Simulation summary

With HSE06, we obtain for a 2D sheet of Ge$_2$STe (space group Pmc2$_1$, no. 26) (1 layer) an ionization potential (IP) of 4.6 eV. Calculations on a 2D sheet of W$_2$Se$_3$Te (space group P2/m, no. 10) (1 layer) with TASK (remark: doubtful) yield an ionization potential (IP) of 5.2 eV.